compound; theory; work of separation [J/m²]; shortest distance across [Å]; interface dipole [eV]
aluminum fluoride (10-14) with a gallium fluoride (10-14) overlayer, fit 2; r2SCAN+rVV10; 2.45; 1.81; -0.759